Computed values

optB88-vdW run on TiFePt2 (P4/mmm, No. 123), nickel substitutional on iron (Ni_Fe), 1 in 8 (remark: doubtful) finished: density of states within about 0.4 eV of the Fermi level = 0.568 states/eV per atom, spin polarisation near the Fermi level = -74.05 %, net spin moment of the cell = 12.85 μB, largest spin moment on one atom = 2.374 μB